DFT results

V2W7 (P-3m1, no. 164)
functional: r2SCAN
ħω_p (intraband, unscreened): 6.39 eV
lowest bare plasma energy over all polarisations: 6.18 eV
lowest plasmon excitation energy: 10.75 eV
plasmonic figure of merit −ε′/ε″ at 633 nm: 0.04
solar absorptivity of the opaque material: 37 %
visible light transmittance of a 10 nm film: 19 %

YPd4Au5 (C2/m, no. 12)
functional: r2SCAN
ħω_p (intraband, unscreened): 4.40 eV
lowest bare plasma energy over all polarisations: 3.75 eV
plasmonic figure of merit −ε′/ε″ at 633 nm: 0.22
solar absorptivity of the opaque material: 39 %
visible light transmittance of a 10 nm film: 26 %
width of the photon-energy range with hyperbolic dispersion: 0.00 eV

TiNi4Pt (F-43m)
functional: r2SCAN
ħω_p (intraband, unscreened): 3.04 eV
plasmonic figure of merit −ε′/ε″ at 633 nm: 0.16
solar absorptivity of the opaque material: 34 %
visible light transmittance of a 10 nm film: 15 %
absorptive part ε_2 of the interband dielectric function averaged from 800 to 2500 nm: 68

Zr3Ta (Pmmn)
functional: r2SCAN
ħω_p (intraband, unscreened): 3.99 eV
lowest bare plasma energy over all polarisations: 3.90 eV
lowest plasmon excitation energy: 17.34 eV
plasmonic figure of merit −ε′/ε″ at 633 nm: 0.21
solar absorptivity of the opaque material: 37 %
visible light transmittance of a 10 nm film: 25 %

Y5Ni2Se2 (Cmce, no. 64)
functional: r2SCAN
ħω_p (intraband, unscreened): 1.88 eV
lowest bare plasma energy over all polarisations: 1.25 eV
lowest plasmon excitation energy: 14.92 eV
solar absorptivity of the opaque material: 52 %
visible light transmittance of a 10 nm film: 38 %
width of the photon-energy range with hyperbolic dispersion: 0.00 eV

Ni4PtZn5 (P4/mmm)
functional: r2SCAN
ħω_p (intraband, unscreened): 6.03 eV
lowest bare plasma energy over all polarisations: 5.57 eV
lowest plasmon excitation energy: 13.12 eV
plasmonic figure of merit −ε′/ε″ at 633 nm: 0.56
solar absorptivity of the opaque material: 37 %
visible light transmittance of a 10 nm film: 34 %

Ag2Sn (I4/mmm, no. 139)
functional: r2SCAN
ħω_p (intraband, unscreened): 7.60 eV
lowest bare plasma energy over all polarisations: 6.23 eV
lowest plasmon excitation energy: 9.73 eV
plasmonic figure of merit −ε′/ε″ at 633 nm: 0.44
solar absorptivity of the opaque material: 27 %
visible light transmittance of a 10 nm film: 22 %

CoNi2Pt (Pmm2, no. 25)
functional: r2SCAN
ħω_p (intraband, unscreened): 6.14 eV
lowest bare plasma energy over all polarisations: 5.71 eV
plasmonic figure of merit −ε′/ε″ at 633 nm: 0.46
solar absorptivity of the opaque material: 29 %
visible light transmittance of a 10 nm film: 17 %
width of the photon-energy range with hyperbolic dispersion: 0.00 eV

LaRuSn (C2/m, no. 12)
functional: r2SCAN
ħω_p (intraband, unscreened): 2.42 eV
lowest bare plasma energy over all polarisations: 2.06 eV
lowest plasmon excitation energy: 14.49 eV
solar absorptivity of the opaque material: 49 %
visible light transmittance of a 10 nm film: 24 %
width of the photon-energy range with hyperbolic dispersion: 0.00 eV

Sr2Rh2As2N (C2/m, no. 12)
functional: r2SCAN
ħω_p (intraband, unscreened): 3.45 eV
lowest bare plasma energy over all polarisations: 2.28 eV
lowest plasmon excitation energy: 14.15 eV
plasmonic figure of merit −ε′/ε″ at 633 nm: 0.16
solar absorptivity of the opaque material: 50 %
visible light transmittance of a 10 nm film: 43 %

TaMo3B2C2 (Amm2, no. 38)
functional: r2SCAN
ħω_p (intraband, unscreened): 4.01 eV
lowest bare plasma energy over all polarisations: 2.58 eV
solar absorptivity of the opaque material: 42 %
visible light transmittance of a 10 nm film: 14 %
width of the photon-energy range with hyperbolic dispersion: 0.00 eV
absorptive part ε_2 of the interband dielectric function averaged from 800 to 2500 nm: 36

Y5MgAl4 (P4/mmm, no. 123)
functional: r2SCAN
ħω_p (intraband, unscreened): 2.95 eV
lowest bare plasma energy over all polarisations: 2.15 eV
lowest plasmon excitation energy: 13.17 eV
plasmonic figure of merit −ε′/ε″ at 633 nm: 0.11
solar absorptivity of the opaque material: 42 %
visible light transmittance of a 10 nm film: 18 %